First-principles data

We ran dielectric-dependent PBE0 on a-Al0.5P0.5O1.22N0.52/GaN (remark: a learned potential made the glass) and found that its calculated insulator bandgap Eg is 7.11 eV.
When amorphous Hf0.8Ho0.2O1.63N0.18 on GaN is calculated with dielectric-dependent PBE0 (remark: a learned potential made the glass; 4f levels left out), the calculated insulator bandgap Eg is 5.14 eV.
We ran dielectric-dependent PBE0 on a-Mg0.7Be0.3O/GaN (remark: a learned potential made the glass) and found that its calculated insulator bandgap Eg is 6.32 eV.
When amorphous Y2O3 on 4H-SiC is calculated with dielectric-dependent PBE0 (remark: a learned potential made the glass), the calculated insulator bandgap Eg is 5.46 eV.
We ran dielectric-dependent PBE0 on amorphous Sc0.7Si0.3O1.65 on GaN (remark: a learned potential made the glass) and found that its calculated insulator bandgap Eg is 6.84 eV.
When a-Ba0.5Nb0.5O1.27N0.32/4H-SiC is calculated with dielectric-dependent PBE0 (remark: a learned potential made the glass), the calculated insulator bandgap Eg is 5.01 eV.
When a-Sn0.8Ga0.2O1.9/GaN is calculated with dielectric-dependent PBE0 (remark: a learned potential made the glass), the calculated insulator bandgap Eg is 3.06 eV.
We ran dielectric-dependent PBE0 on a-Ti0.9La0.1O1.95/GaN (remark: a learned potential made the glass) and found that its calculated insulator bandgap Eg is 4.75 eV.
We ran dielectric-dependent PBE0 on amorphous Ti0.8Si0.2O2 on 4H-SiC (remark: a learned potential made the glass) and found that its calculated insulator bandgap Eg is 5.25 eV.
We ran dielectric-dependent PBE0 on a-Hf2Y2O7/4H-SiC (remark: a learned potential made the glass) and found that its calculated insulator bandgap Eg is 6.18 eV.
We ran dielectric-dependent PBE0 on a-Al0.8Ca0.2O1.02N0.25/GaN (remark: a learned potential made the glass) and found that its calculated insulator bandgap Eg is 5.65 eV.
When a-Ba2P2O7/GaN is calculated with dielectric-dependent PBE0 (remark: a learned potential made the glass), the calculated insulator bandgap Eg is 7.82 eV.